First-principles data

CaZnPH [P63mc], (11-20) surface, 7.9 Å film | BLYP | VBM depth below vacuum: 3.79 eV
plutonium(III) oxysulfide (Pu2O2S) [P-3m1, no. 164], N replacing S, 1 in every 6 substituted | PET-OMat-S (machine-learned potential) | substitution energy E_sub: 2.10 eV
CaRhAsF [P4/nmm] | PET-MAD-S 1.6 (machine-learned potential) | softest optical mode frequency at q = 0 (negative if unstable): 88.45 cm-1
Au2Ag7Ga2 (110) [C2/m, no. 12], thickness t = 13.9 Å | HSE06 hybrid DFT | computed band gap: 0.00 eV
Ta3WCu4Al4 [Cm, no. 8], Nb replacing Ta (next to 7 Al, 5 Cu, 1 Ta and 3 W), 1 in every 9 substituted | DFT (PBEsol) | substitution energy E_sub: -0.07 eV
GaAl3As2Sb2 (11-20) [P3m1, no. 156], thickness t = 8.3 Å | DFT-LDA | electron affinity χ: 3.85 eV
CaPt4Al6 [P-6m2, no. 187], neutral antisite Al on the Ca sublattice, relative to the pure elements, supercell of 66 atoms | HSE06 hybrid DFT (remark: doubtful: it includes the strain energy of another functional's geometry) | defect formation enthalpy ΔHf: 2.75 eV
RbH4VO2F4 [C2/c, no. 15], neutral H vacancy (site 1 of 2), relative to the pure elements, supercell of 24 atoms | DFT (PBEsol) | defect formation enthalpy ΔHf: 0.66 eV
TaNbMo2P4 [P3m1, no. 156], neutral native Nb interstitial, supercell of 48 atoms | r2SCAN meta-GGA (remark: doubtful: a label or description may not fit the structure that was computed) | density of states within about 0.4 eV of the Fermi energy: 0.425 states/eV per atom
Ta5S8, Nb substituting for Ta (site 1 of 3) in a sheet, 1 in 10 | r2SCAN meta-GGA | work function φ: 5.93 eV
Cu3AgZn2Sn2S8 [P1, no. 1] | r2SCAN meta-GGA | ΔHf: -0.52 eV per atom
Na4Tl12TeBr15 [Imm2, no. 44] | DFT-LDA | computed width of the largest electronic gap close to EF: 1.238 eV | computed HOMO-LUMO energy gap ΔEHL: 0.000 eV
Ni6Sb [P4/mmm], neutral Ni-on-Sb antisite, 28-atom cell | r²SCAN+rVV10 | density of states within about 0.4 eV of the Fermi energy: 1.025 states/eV per atom | spin polarization P close to the Fermi level: -62.04 % | net spin magnetisation per cell: 14.49 μ_B | largest atomic spin magnetic moment: 0.904 μ_B
Mg3Zn8Ga [Cm], neutral Zn vacancy (site 5 of 6), 36-atom cell, from the pure elements | PET-MAD-S 1.6 (machine-learned potential) | defect formation enthalpy ΔHf: 0.17 eV
NaAu3ZrTe4 [P-43m, no. 215], neutral antisite Au on the Na sublattice, relative to the pure elements, supercell of 36 atoms | HSE06 hybrid DFT (remark: doubtful: it includes the strain energy of another functional's geometry) | defect formation enthalpy ΔHf: 2.05 eV
Mg2Zn3Se4Te (11-20) [R3m, no. 160], thickness t = 4.1 Å | HSE06 hybrid DFT | average nearest-neighbor distance: 2.446 Å | extent of the slab's atomic coordinates along the surface normal: 2.746 Å | shortest interatomic distance d_min: 2.384 Å
ZrPtSe2Te2 [P3m1], As substituting for Se (next to 3 Zr), 1 in 8 | r²SCAN+rVV10 (remark: doubtful: it includes the strain energy of another functional's geometry) | substitution energy E_sub: 1.37 eV
Ba2Cu2SSe2 [C2/m, no. 12], neutral Se vacancy, supercell of 28 atoms | PBEsol+D3(BJ) | computed width of the largest electronic gap close to EF: 0.704 eV | computed HOMO-LUMO energy gap ΔEHL: 0.704 eV
MgZnGa4O8 [C2/m], neutral Ga vacancy (4-fold site), 28-atom cell, from the pure elements | r2SCAN meta-GGA | defect formation enthalpy ΔHf: 9.38 eV
LaGaAl [P63/mmc, no. 194], Ge replacing Ga, 1 in every 8 substituted | HSE06 hybrid DFT | density of states within about 0.4 eV of the Fermi energy: 0.425 states/eV per atom
NaAgIn2Te4 [I-42m, no. 121] | DFT (PBEsol) | softest optical mode frequency at q = 0 (negative if unstable): 27.81 cm-1
HfIrIn (10-10) [P-62m, no. 189], thickness t = 8.8 Å | HSE06 hybrid DFT | computed band gap: 0.00 eV
K2Na3LiNi2O4 [C222, no. 21] | r2SCAN meta-GGA | net spin moment: 0.17 μB/atom
nickel chloride (NiCl2) [P63mc, no. 186] | DFT-LDA | CBM effective mass: 0.97 m0
CaYRh4Sn2 [P-6m2] | PET-OMat-S (machine-learned potential) | V/N: 20.2 Å3/atom
La2Pd2AlGa3Ge2 [C2, no. 5] | SevenNet-0 (machine-learned potential) | ΔHf: -0.73 eV per atom
Mg2ZrO4 [C2/m], neutral Mg vacancy, 42-atom cell | DFT (PBEsol) | net spin magnetisation per cell: 2 μ_B | largest atomic spin magnetic moment: 0.417 μ_B
Ba3Fe2SnO9 [P4/mmm, no. 123], neutral Ba vacancy (site 2 of 2), supercell of 30 atoms | SCAN | density of states within about 0.4 eV of the Fermi energy: 0.283 states/eV per atom | spin polarization P close to the Fermi level: -24.44 % | net spin magnetisation per cell: 16.11 μ_B | largest atomic spin magnetic moment: 3.252 μ_B
HfAgCuIn, (110) film, about 14 Å thick, with Pd for the outermost Ag | DFT (PBEsol) | density of states within about 0.2 eV of the Fermi energy: 0.427 states/eV per atom
YGa3Al2 (10-10) [P-3m1, no. 164], thickness t = 3.9 Å | DFT-LDA (remark: doubtful) | density of states within about 0.2 eV of the Fermi energy: 0.405 states/eV per atom
scheelite-type barium molybdate [I41/a, no. 88], Mg replacing Mo, 1 in every 4 substituted | r2SCAN meta-GGA (remark: doubtful: this method may have relaxed the cell to another structure than the given one) | net spin magnetisation per cell: 2 μ_B | largest atomic spin magnetic moment: 0.444 μ_B
Ca3Ir4Sn4 (001) [I-43m, no. 217], thickness t = 8.0 Å | r²SCAN+SOC (remark: doubtful: it includes the strain energy of another functional's geometry) | γ_surf: 1.38 J m-2